Computed values

Crystal, Case, Theory, Remark, Result
a-Al2O3 with a surface OH coverage of 7.2 per nm², "full inhibitor layer of trichloro(propyl)silane (bound by Si(nPr)Cl3 + H* → SiC3H7Cl2* + HCl), in-plane cell area 1.11 nm², areal density of 2.7 molecules/nm²", r2SCAN+rVV10, one patch of a glass that a learned potential made; the slab has a lower form, diameter of the largest gap after removing the most weakly bound molecule 4.7 Å; vdW surface coverage fraction 0.85; largest opening diameter 3.2 Å; average adsorbate height above the surface (to the top atom of each molecule) 5.5 Å
clean Ru(0001), "full inhibitor layer of acetylacetone (enol) (bound by Hacac → C5H7O2* + ½ H2), in-plane cell area 1.57 nm², areal density of 2.5 molecules/nm²", r2SCAN+rVV10, -, diameter of the largest gap after removing the most weakly bound molecule 3.9 Å; vdW surface coverage fraction 0.89; largest opening diameter 1.5 Å; average adsorbate height above the surface (to the top atom of each molecule) 4.5 Å
a-Ta2O5 with a surface OH coverage of 4.7 per nm², "full inhibitor layer of aniline (bound by aniline + OH* → C6H6N* + H2O), in-plane cell area 1.27 nm², areal density of 3.9 molecules/nm²", r2SCAN+rVV10, one patch of a glass that a learned potential made; the full layer is unfavourable at 200 °C and 100 Pa; the slab has a lower form, diameter of the largest gap after removing the most weakly bound molecule 3.0 Å; vdW surface coverage fraction 0.93; largest opening diameter 1.3 Å; average adsorbate height above the surface (to the top atom of each molecule) 3.8 Å
OH-covered wurtzite CoO(0001) (5.7 bridging OH/nm²) as a model for the native oxide on Co, "full inhibitor layer of butanethiol (bound by BuSH + OH* → C4H9S* + H2O), in-plane cell area 1.40 nm², areal density of 5.7 molecules/nm²", r2SCAN+rVV10, -, diameter of the largest gap after removing the most weakly bound molecule 1.8 Å; vdW surface coverage fraction 0.99; largest opening diameter 0.4 Å; average adsorbate height above the surface (to the top atom of each molecule) 6.3 Å
clean W(110), "full inhibitor layer of butanal (bound by butanal → C4H7O* + ½ H2), in-plane cell area 1.48 nm², areal density of 4.0 molecules/nm²", r2SCAN+rVV10, -, diameter of the largest gap after removing the most weakly bound molecule 2.7 Å; vdW surface coverage fraction 0.92; largest opening diameter 1.2 Å; average adsorbate height above the surface (to the top atom of each molecule) 5.2 Å
bare Cu(111), "full inhibitor layer of butyltrihydroxysilane (bound by Si(nBu)(OH)3 → SiC4H11O3* + ½ H2), 1.48 nm² cell, 5.4 molecules per nm²", r2SCAN+rVV10, -, diameter of the largest gap after removing the most weakly bound molecule 2.2 Å
"Ge(100)-(2×1), with one H on each dimer atom", "full inhibitor layer of (dimethylamino)trimethylsilane (bound by SiMe3(NMe2) + H* → SiC3H9* + C2H7N), 1.28 nm² cell, 3.1 molecules per nm²", r2SCAN+rVV10, the full layer is unfavourable at 200 °C and 100 Pa; this layer may not form, diameter of the largest gap after removing the most weakly bound molecule 4.1 Å; vdW surface coverage fraction 0.92; largest opening diameter 1.2 Å; average adsorbate height above the surface (to the top atom of each molecule) 4.2 Å
a-HfO2 with a surface OH coverage of 6.7 per nm², "full inhibitor layer of HCOOH (bound by HCOOH + OH* → CHO2* + H2O), in-plane cell area 1.19 nm², areal density of 6.7 molecules/nm²", r2SCAN+rVV10, one patch of a glass that a learned potential made, diameter of the largest gap after removing the most weakly bound molecule 3.1 Å; vdW surface coverage fraction 0.80; largest opening diameter 2.9 Å; average adsorbate height above the surface (to the top atom of each molecule) 1.1 Å
"hydroxylated monoclinic ZrO2(-111), with 4.5 bridging OH per nm²", "full inhibitor layer of ethanol (bound by EtOH + OH* → C2H5O* + H2O), 1.33 nm² cell, 4.5 molecules per nm²", r2SCAN+rVV10, -, diameter of the largest gap after removing the most weakly bound molecule 3.4 Å; vdW surface coverage fraction 0.75; largest opening diameter 2.5 Å; average adsorbate height above the surface (to the top atom of each molecule) 3.0 Å
"bare NiSi(010), in the setting Pnma, whose b is the shortest axis", "full inhibitor layer of aniline (bound by aniline → C6H6N* + H*), 1.13 nm² cell, 2.7 molecules per nm²", r2SCAN+rVV10, the slab has a lower form, diameter of the largest gap after removing the most weakly bound molecule 4.8 Å; vdW surface coverage fraction 0.80; largest opening diameter 3.3 Å; average adsorbate height above the surface (to the top atom of each molecule) 5.5 Å
"amorphous MoO3 with an OH density of 4.1 nm⁻², as a model of native Mo oxide", "full inhibitor layer of ethanol (bound by EtOH + OH* → C2H5O* + H2O), in-plane cell area 1.46 nm², areal density of 3.4 molecules/nm²", r2SCAN+rVV10, one patch of a glass that a learned potential made, diameter of the largest gap after removing the most weakly bound molecule 5.2 Å; vdW surface coverage fraction 0.58; largest opening diameter 3.5 Å; average adsorbate height above the surface (to the top atom of each molecule) 1.8 Å
a-SiO2 with a surface OH coverage of 4.1 per nm², "full inhibitor layer of 1-hexyne (bound by BuCCH + H* → C6H11*), in-plane cell area 1.45 nm², areal density of 3.4 molecules/nm²", r2SCAN+rVV10, one patch of a glass that a learned potential made; the slab has a lower form; this layer may not form, diameter of the largest gap after removing the most weakly bound molecule 3.0 Å; vdW surface coverage fraction 0.90; largest opening diameter 2.2 Å; average adsorbate height above the surface (to the top atom of each molecule) 4.6 Å
clean Co(0001), "full inhibitor layer of acetic acid (bound by AcOH → C2H3O2* + ½ H2), in-plane cell area 1.47 nm², areal density of 6.8 molecules/nm²", r2SCAN+rVV10, -, diameter of the largest gap after removing the most weakly bound molecule 2.3 Å; vdW surface coverage fraction 0.98; largest opening diameter 0.8 Å; average adsorbate height above the surface (to the top atom of each molecule) 4.5 Å
a-Si3N4 with 4.3 NH2/nm² and 4.3 NH/nm², "full inhibitor layer of HCOOH (bound by HCOOH + NH2* → CHO2* + NH3), in-plane cell area 1.16 nm², areal density of 4.3 molecules/nm²", r2SCAN+rVV10, one patch of a glass that a learned potential made; the slab has a lower form, diameter of the largest gap after removing the most weakly bound molecule 4.5 Å; vdW surface coverage fraction 0.56; largest opening diameter 4.6 Å; average adsorbate height above the surface (to the top atom of each molecule) 1.8 Å